Calculated properties

At the DLPNO-CCSD(T)/CBS//B3LYP-D4 plus ωB97M-V/SMD solvation level, the attack of aqueous HF on GeH$_{2}$(SiH$_{3}$)–H (molecular model of SiGe) with Ge–H bond rupture (explicit solvation by 3 extra waters, 1 molar etchant, direct channel, not via an adduct) (remark: this method missed its lab check) shows a G$_{rel}$ of the reactant complex (RC) at 25 °C, with the infinitely separated reactants set to zero of 30.9 kJ mol⁻¹, a ΔG‡ vs. separated reactants (Ge–F formation, Ge–H cleavage, 4 H transfers, 25 °C) of 167.0 kJ mol⁻¹ and a free energy of the product complex with respect to the isolated reactants at 25 °C of 23.7 kJ mol⁻¹.
According to ωB97M-V/C-PCM//B3LYP-D4, the aqueous cleavage of the Si-F bond of Si(OSiH3)2(OH)-F (a cluster model of fluorinated SiO2) by water (microsolvated by 3 additional waters, in pure water, associative channel) (remark: this method missed its lab check) has a G$_{rel}$ of the reactant complex (RC) at 25 °C, with the infinitely separated reactants set to zero of 20.2 kJ mol⁻¹, a G$_{rel}$ of the 1st TS (forming Si–O bond, 25 °C, zero at separated reactants) of 41.6 kJ mol⁻¹, a Gibbs free energy at 25 °C of adduct intermediate Int1 referenced to the infinitely separated reactants of 35.0 kJ mol⁻¹, a G(TS2, 3 H transfers) − G(separated reactants) at 25 °C of 66.8 kJ mol⁻¹, a ΔG(IM2) relative to isolated reactants (adduct, T = 25 °C) of 60.3 kJ mol⁻¹ and a Gibbs free energy of the third transition state (Si–F cleavage with 2 H transfers) relative to the separated reactants at 25 °C of 76.2 kJ mol⁻¹.